Computed values

| Crystal | System | Functional | Remark | Surface stress along the cell's 6.20 Å edge (positive if tensile) [N/m] | Surface stress perpendicular to the cell's 6.20 Å edge (positive if tensile) [N/m] | Magnitude of the shear surface stress along the cell's 6.20 Å edge [N/m] |
|---|---|---|---|---|---|---|
| freestanding AlN thin film with (0001) orientation and 3 cation layers derived from the wurtzite structure (P63mc) | OH⁻/H⁺ adsorbed on the positive/negative polar surface, 3 of each per 2×2 supercell of area 33 Å² | r²SCAN+rVV10 | not checked against measurements | 2.70 | 2.17 | 0.03 |